* Si (space group Fd-3m), Ga on Si's site at the coherent twin boundary on (111), charge -1: HSE06 on r²SCAN geometries (VASP) (remark: not checked against measurements) segregation energy (on the site nearest the fault plane, negative if bound) -0.026 eV
* Mo replacing one Si atom at a depth of 0.6 Å in Ni-terminated δ-Ni2Si(100), indices refer to a cell with b < a < c: rev-vdW-DF2 (remark: this method missed its lab check on pure metals; reference state: metastable, as a structure with a displaced host atom lies lower) segregation energy (from the like site 3.5 Å deep, negative if this site is favored) -0.15 eV